Simulation summary

When the (11-20) surface of ScRuGe in P-62m (ending in 2 Sc over Ru and, on the other side, ending in Sc over 3 Ge) is calculated with r²SCAN, the avg. surface energy γs is 2.28 J/m2 and the mean direction-averaged surface stress (tensile positive) is 2.4 N/m.
We ran r²SCAN on the (110) surface of tetragonal Mo2FeB2 in No. 127 (half a plane of B termination above Mo) and found that its electron work function is 4.6 eV.
We ran r²SCAN on the (110) surface of tetragonal Dy2Au2In in No. 127 (Dy termination above Au) and found that its electron work function is 3.3 eV.
When the (001) surface of monoclinic MnN2Se2 in No. 12 (Se termination above Mn and, on the other side, N termination above N) is calculated with r2SCAN+rVV10, the avg. surface energy γs is 0.084 J/m2, the cleavage energy is 10.5 meV Å⁻² and the mean direction-averaged surface stress (tensile positive) is 0.1 N/m.
When a random alloy of Ti2Ga0.75Sn0.25C in P63/mmc is calculated with r²SCAN, the volume is 14 Å³ per atom.
When a S interstitial (S_{i}) in cubic Mg3HgS4 in No. 215 is calculated with r2SCAN with HSE06 band edges (remark: further charges may be stable), the 0–0 transition energy for electron capture starting from charge state +2 is 2.17 eV, the lattice relaxation energy for electron capture by the +2 charge state is 1.62 eV, the average phonon energy for electron capture in charge state +2 is 26 meV, the lower limit of the Huang-Rhys parameter for electron capture at q = +2 is 61.3 and the configuration-coordinate crossing-point barrier for electron capture by the +2 charge state is 0.05 eV.
When the (0001) surface of rhombohedral SrPt2Al in No. 166 (half a plane of Al termination above Sr) is calculated with r²SCAN, the surface energy is 0.9 J/m2.
When the (10-2) surface of monoclinic Bi3SbTe6 in No. 11 (Te termination above Te and SbTe2, from the bulk band edges) is calculated with HSE, the electron affinity χ is 4.3 eV.